Calculated properties

* GdNi$_{2}$Pd$_{2}$In in Imm2: DFT (PBEsol) (remark: doubtful: the cell and its end members may not have kept one structure) energy of mixing from GdNi4In and GdPd4In in the F-43m structure 2.323 meV/atom